DFT results

ZrNb3Mo2C3 in P3m1
functional: PBE
electronic density of states near the Fermi level (within about 0.2 eV): 0.514 states/eV per atom